Task: estimate the DFT (PBEsol) result for CoW2Ta3 (P4/mmm) (remark: without LO-TO splitting).
Answer: highest Γ-point phonon frequency 216 1/cm

Q: What does DFT (r2SCAN) give for In3GaP2Sb2 (C2) (+3% biaxial strain in the (100) plane) (remark: without LO-TO splitting)?
A: The highest Γ-point phonon frequency is 317 1/cm.

Task: estimate the DFT (r2SCAN) result for Al3PAs2 (Imm2) (pressurized to 8 GPa) (remark: without LO-TO splitting).
Answer: highest Γ-point phonon frequency 473 1/cm

Q: What does DFT (PBEsol) give for RuPSe (P21/c) (at 6 GPa) (remark: without LO-TO splitting)?
A: The highest Γ-point phonon frequency is 414 1/cm.

Task: estimate the DFT (PBEsol) result for Ga2NiRh3 (P-3m1) (+1.5% [0001]/[11-20] shear strain) (remark: without LO-TO splitting).
Answer: highest Γ-point phonon frequency 248 1/cm

Q: What does MEAM (force field) give for Cu5Pd3 (Cmmm) (remark: without LO-TO splitting)?
A: The highest Γ-point phonon frequency is 208 1/cm.

Task: estimate the DFT (PBEsol) result for Ca4N2ClI (R-3m) (+1.2% (11-20) biaxial strain) (remark: without LO-TO splitting).
Answer: highest Γ-point phonon frequency 478 1/cm

Q: What does PET-OMat-S (machine-learned potential) give for Bi6In3CaSr2 (C2/m) (remark: without LO-TO splitting)?
A: The highest Γ-point phonon frequency is 148 1/cm.

Q: What does DFT (PBEsol) give for Ga3BN2P2 (P3m1) (using the Al3BN2P2 cell parameters) (remark: without LO-TO splitting)?
A: The highest Γ-point phonon frequency is 890 1/cm.

Task: estimate the hybrid DFT (HSE06) result for Zr4TiZn (P4/mmm) (remark: without LO-TO splitting).
Answer: highest Γ-point phonon frequency 194 1/cm

Task: estimate the CHGNet 0.3.0 (machine-learned potential) result for Ir2TaMg (Fm-3m) (remark: without LO-TO splitting).
Answer: highest Γ-point phonon frequency 187 1/cm

Q: What does rigid-ion Morse (force field) give for Zn3CaO4 (P-4m2) (remark: without LO-TO splitting)?
A: The highest Γ-point phonon frequency is 640 1/cm.

Task: estimate the r2SCAN+D3(BJ) result for W2S3Te (P3m1) (+2% uniaxial strain along [11-20]) (remark: without LO-TO splitting).
Answer: highest Γ-point phonon frequency 423 1/cm

Q: What does BLYP give for wurtzite MgTe (under uniaxial strain of -1% in the [11-20] direction) (remark: without LO-TO splitting)?
A: The highest Γ-point phonon frequency is 248 1/cm.

Task: estimate the DFT (r2SCAN) result for Sc4Au3In (R-3m) (at 1.5 GPa) (remark: without LO-TO splitting).
Answer: highest Γ-point phonon frequency 225 1/cm

Q: What does DFT (r2SCAN) give for SnCu2Te3 (Imm2) (-0.8% (001) biaxial strain) (remark: without LO-TO splitting)?
A: The highest Γ-point phonon frequency is 187 1/cm.